Q: What does DFT-r2SCAN give for RuRh2Zn [I-4m2]?
A: The formation energy is -0.06 eV per atom.

Q: What does SevenNet-0 (machine-learned potential) give for monoclinic Pd2B [C2/m, monoclinic] (at the lattice parameters of Ni2B) (remark: without LO-TO splitting)?
A: The highest zone-center phonon frequency is 1128 cm⁻¹.

Task: estimate the vdW-DF-C09 result for cubic Y2CuAu [Fm-3m, cubic] (remark: without LO-TO splitting).
Answer: highest zone-center phonon frequency 171 cm⁻¹

Task: estimate the LAK result for hexagonal Hf2CP [P63/mmc, hexagonal].
Answer: density of states within about 0.2 eV of the Fermi level 0.344 states/eV per atom

Task: estimate the rVV10 result for monoclinic WMoTe3Se [Cm, monoclinic] (remark: doubtful: it relaxed to a cell whose proportions differ from the given one's by over 8%).
Answer: highest zone-centre vibration of the computed cell 295.5 cm⁻¹

Task: estimate the DFT-r2SCAN result for RuRhCdSn [F-43m].
Answer: density of states within about 0.2 eV of the Fermi level 0.331 states/eV per atom and mean Fermi velocity 7.007 10⁵ m/s

Q: What does DFT-PBEsol give for tetragonal Ag2HgGeS4 [I-42m, tetragonal]?
A: The volume is 22.4 Å³ per atom.

Q: What does DFT-PBEsol give for Ra2LaSbO6 [R-3] (-1.5% uniaxial strain along [11-20])?
A: The mean transverse strain is 0.528 %.

Task: estimate the PBE0 result for Sc4InN5 [Immm].
Answer: calculated band gap 2.35 eV

Q: What does DFT-r2SCAN give for orthorhombic NbMoAl [Imma, orthorhombic]?
A: The calculated band gap is 0.00 eV.

Task: estimate the DFT-r2SCAN result for rhombohedral Ru2CoAl4 [R-3m, rhombohedral] (-2% uniaxial strain parallel to [11-20]) (remark: without LO-TO splitting).
Answer: highest zone-center phonon frequency 368 cm⁻¹

Task: estimate the PET-OMAD-S (machine-learned potential) result for orthorhombic CdHgZnTe3 [Imm2, orthorhombic].
Answer: lowest optical phonon at the zone centre (negative if imaginary) 25.16 cm⁻¹, mean lattice thermal conductivity at 300 K 1.413 W/(m K) and mean lattice thermal conductivity at 300 K with a single isotope of each element 1.425 W/(m K)

Task: estimate the BEEF-vdW result for VWS2Te2 [P3m1] (on the lattice of NbWS2Te2).
Answer: calculated band gap 0.00 eV

Task: estimate the DFT-HSE06 result for cubic MnNi3S4 [P-43m, cubic] ((110) in-plane biaxial strain of -1.5%).
Answer: volume 16.3 Å³ per atom

Task: estimate the OFR2 result for tetragonal Ti4WCu3 [P4/mmm, tetragonal].
Answer: net magnetic moment 0.27 μB per atom

Task: estimate the PET-MAD-S 1.6 (machine-learned potential) result for cubic perovskite rubidium calcium tribromide.
Answer: lowest optical phonon at the zone centre (negative if imaginary) 19.51 cm⁻¹

Task: estimate the DFT-PBEsol result for rhombohedral Cd6HgTe7 [R3m, rhombohedral] (remark: doubtful: the gap is so narrow that the bands may be inverted).
Answer: hole mass (harmonic mean over directions) 0.087 m_e

Q: What does DFT-PBEsol give for SrInP [P3m1]?
A: The volume is 27.5 Å³ per atom.

Task: estimate the MACE-MPA-0 (machine-learned potential) result for monoclinic CsAgCdO2 [C2/m, monoclinic].
Answer: formation energy -0.83 eV per atom

Task: estimate the DFT-HSE06 result for Mg2SeTe [I-42d] (+0.75% biaxial strain in the (100) plane).
Answer: calculated band gap 3.21 eV

Task: estimate the revPBE0 result for BAl6P6As [R3m] (remark: without LO-TO splitting).
Answer: highest zone-center phonon frequency 726 cm⁻¹

Task: estimate the DFT-PBEsol result for tetragonal Ni7Al [I4/mmm, tetragonal].
Answer: density of states within about 0.2 eV of the Fermi level 1.277 states/eV per atom, spin polarisation near the Fermi level -68.16 %, shear modulus (Hill average) 100.7 GPa, Young's modulus (Hill average) 261.6 GPa, elastic constant C11 294.7 GPa and elastic constant C12 175.4 GPa

Q: What does DD-r2SCANH give for monoclinic Cd2HgZnTeSe2S [Pm, monoclinic]?
A: The calculated band gap is 1.13 eV.

Q: What does DFT-r2SCAN give for cubic ReRhCoSi [F-43m, cubic] (at the lattice parameters of MnRhCoSi)?
A: The net magnetic moment is 1.03 μB per atom.

Q: What does BEEF-vdW give for cubic ScLaInSn [F-43m, cubic] (remark: without LO-TO splitting)?
A: The highest zone-center phonon frequency is 129 cm⁻¹.

Task: estimate the AM05 result for orthorhombic La5SbP4 [Immm, orthorhombic].
Answer: density of states within about 0.2 eV of the Fermi level 0.137 states/eV per atom

Q: What does DFT-r2SCAN give for orthorhombic Cd2PbZnSTe3 [Amm2, orthorhombic] (at the lattice parameters of Cd2HgZnSTe3)?
A: The calculated band gap is 0.00 eV.

Task: estimate the DFT-HSE06 result for rhombohedral InGaAl2P4 [R3m, rhombohedral].
Answer: calculated smallest direct gap 2.230 eV

Q: What does AM05 give for hexagonal MgZnGa [P63/mmc, hexagonal]?
A: The density of states within about 0.2 eV of the Fermi level is 0.310 states/eV per atom.

Q: What does SCAN+rVV10 give for monoclinic Mg2Si2As3P [C2, monoclinic] (remark: doubtful: it includes the strain energy of another functional's geometry)?
A: The energy of mixing from MgSiP2 and MgSiAs2 in the I-42d structure is 2.346 meV/atom.

Q: What does DFT-HSE06 give for cubic Ba2LuVO6 [Fm-3m, cubic] (remark: doubtful)?
A: The hole mass (harmonic mean over directions) is 1.958 m_e.

Task: estimate the DFT-r2SCAN result for CsNa2RhCl6 [R-3].
Answer: lowest optical phonon at the zone centre (negative if imaginary) 37.82 cm⁻¹, mean electronic relative permittivity 2.616, long-wavelength refractive index (mean over directions) 1.617 and birefringence (extraordinary less ordinary index) -0.083